## Ta3Nb2CrC6 (P3m1, #156)
HSEsol results
density of electronic states g(E) within roughly 0.4 eV on either side of the Fermi level: 0.244 states/eV per atom
spin polarization near the Fermi level: -10.02 %
maximum site-projected spin moment: 2.429 μ_B

## Hf3ZrFe4Cu2 (P1)
r2SCAN+rVV10 results
enthalpy of formation: 0.1 eV/atom

## BaPbCa2SbBiS (I4mm, #107)
rSCAN results
V/N: 34 Å³ per atom

## GeSb2Se4 (R3m)
DFT (LDA) results
remark: doubtful: the gap is so narrow that the bands may be crossed or inverted
calculated minimum direct band gap: 0.230 eV

## RhNi4 (I4/m, #87), (1 0 1) slab, 9.0 Å thick film
DFT-r2SCAN results
average nearest-neighbor distance ⟨d_NN⟩: 2.419 angstrom
vertical distance between the film's topmost and bottommost nuclei: 8.053 angstrom
smallest interatomic separation: 2.377 angstrom

## AgZnGa (P3m1, #156), (11-20) slab, 4.4 Å thick film
r2SCAN+D3(BJ)-ATM results
density of electronic states g(E) within roughly 0.2 eV on either side of the Fermi level: 0.297 states/eV per atom

## Sr2CaSnTe4 (P2/m), Al substituting for Sn, 1 in 4
r2SCAN+rVV10 results
substitution energy E_sub: 0.8 eV

## YNi2GeP (I4mm, #107), substitutional As impurity at the Ge site, 1 of 5 replaced
DFT-PBEsol results
density of electronic states g(E) within roughly 0.4 eV on either side of the Fermi level: 0.482 states/eV per atom

## RhCo5Ni2 (Pmmn, #59), (1 0 0) slab, 6.0 Å thick film
DFT-PBEsol results
density of electronic states g(E) within roughly 0.2 eV on either side of the Fermi level: 0.979 states/eV per atom
spin polarization near the Fermi level: -61.04 %
maximum site-projected spin moment: 1.898 μ_B

## LiLa2FeO6 (R-3), Al substituting for O, 1 in 24
DFT-HSE06 results
remark: not the ground state
calculated maximum gap around the Fermi energy: 2.009 eV
calculated occupied-unoccupied gap: 2.009 eV
net μ_spin per cell: 17 μ_B
maximum site-projected spin moment: 4.067 μ_B

## BaMgAg2In2 (C2/m, #12), substitutional Rb impurity at the Ba site, 1 of 4 replaced
DFT-r2SCAN results
density of electronic states g(E) within roughly 0.4 eV on either side of the Fermi level: 0.432 states/eV per atom

## Sr2CdO3 (P-3m1, #164), (10-10) slab, 12.3 Å thick film
r2SCAN+rVV10 results
γ_surf: 1.6 J/m^2